First-principles data

DFT (PBE) run on rhombohedral SnSiGe2(11-20) slab (R3m, No. 160), 8.2 Å layer with hydrogen surface passivation finished: IP = 4.5 eV
WC run on monoclinic ZrTiO4(001) slab (P2/c, No. 13), 10.2 Å thin film finished: IP = 5.8 eV
HSEsol run on Sb2STe2, 2D sheet (remark: doubtful) finished: IP = 6.1 eV
PBE+D4 run on monoclinic Bi3SbTe6 (Cm, No. 8), 2D sheet, thickness 1 layer finished: IP = 5.2 eV
PBE+D3(BJ) run on Sr2AgAuBi2 (P-6m2), (11-20) surface, 9.8 Å film finished: IP = 3.8 eV
r2SCAN meta-GGA run on monoclinic MgCd3O4(010) slab (Cm, No. 8), 7.1 Å thin film finished: IP = 6.0 eV
LAK run on Bi2InSbTe6, sheet (remark: doubtful) finished: IP = 5.2 eV
DFT (PBEsol) run on GeSiO4 (Cmmm), (010) surface, 12.3 Å film finished: IP = 7.8 eV
PBE+D3 run on Cd2SbPS6 (Cm), sheet, 1 layer (remark: doubtful) finished: IP = 6.3 eV
DFT-LDA run on rhombohedral GaAl3O6(11-20) slab (R-3, No. 148), 9.8 Å thin film finished: IP = 8.0 eV
DFT (PBEsol) run on wurtzite SiGe(10-10) slab, 13.6 Å layer with hydrogen surface passivation finished: IP = 4.3 eV
HSE06@PBE run on monoclinic SnGeS2(010) slab (Cm, No. 8), 3.9 Å thin film finished: IP = 5.3 eV
revPBE+D3(BJ) run on rhombohedral BiInSe3 (R3m, No. 160), 2D sheet, 2 monolayers (remark: doubtful) finished: IP = 5.3 eV
AM05 run on orthorhombic PtF4(110) slab (Fdd2, No. 43), 13.5 Å thin film finished: IP = 8.1 eV
WC run on R8 Si(10-11) slab, 15.0 Å layer with hydrogen surface passivation finished: IP = 4.2 eV
PBE0@PBE run on 2H-AlP(10-10) slab, 10.0 Å thin film finished: IP = 6.5 eV